DFT results

| Crystal | Space group | Method | Maximum polar LO phonon wavenumber [cm-1] |
|---|---|---|---|
| aurous sulfide | Pn3̄m | r²SCAN | 399 |
| AuScO₂ | R3̄m | r²SCAN | 696 |
| Ti₃TeO₈ | P1 | r²SCAN | 963 |
| Co₂Si(P₂O₇)₂ | C2/c | r²SCAN+U and HSE06 | 1314 |
| Mg₂HgCdS₄ | I4̄2m | r²SCAN | 385 |
| Bi₃B₅O₁₂ | Pnma | r²SCAN and r²SCAN+rVV10 | 1445 |
| Bi₂Sn₂Se₅ | P3̄m1 | r²SCAN and r²SCAN+rVV10 | 174 |
| calcium scandium germanate garnet | - | r²SCAN | 806 |
| Sr₂LaNbN₄ | Pmn2₁ | r²SCAN | 772 |
| SrGa₄O₇ | Pmn2₁ | r²SCAN | 792 |
| SrZn2AsN | Cmcm | r²SCAN | 789 |
| Bi₃W₂SbO₁₂ | P1 | r²SCAN | 992 |
| Ba₂Pd(PO₄)₂ | C2/m | r²SCAN | 1159 |
| H-neodymium borate | - | r²SCAN | 1449 |
| DyCo(CN)₆·4H₂O | Cmcm | r²SCAN and r²SCAN+rVV10 | 3751 |
| Sb₂Si₃O₉ | P6₃/m | r²SCAN and r²SCAN+rVV10 | 1126 |
| CuTi₂O₂(PO₄)₂ | P2₁/c | r²SCAN and HSE06 | 1231 |
| HfGeO4 | I41/amd | r²SCAN | 905 |
| Cu₂ZnHfS₄ | I4̄2m | r²SCAN | 377 |
| Ba3LaYS6 | R-3c | r²SCAN and r²SCAN+rVV10 | 316 |
| inverse spinel CuGa2O4 | Imma | r²SCAN and HSE06 | 722 |
| TiGeO4 | Cmmm | r²SCAN | 813 |
| BiMgO(PO₄) | P2₁/c | r²SCAN | 1130 |
| Sr₆GaN₅ | P6₃/mcm | r²SCAN | 637 |